Computed values

Task: estimate the r2SCAN result for CaCu2O4 (calcium copper oxide) (P42/mmc, #131).
Answer: magnetization M 0.00 Bohr magnetons per atom